DFT results

Crystal & Space group & Method & Remark & H adsorption energy minus CO adsorption energy (RPBE) [eV] \\
\hline
AsHfPSc & No. 194 & RPBE & +1.18 eV on another face & 1.45 \\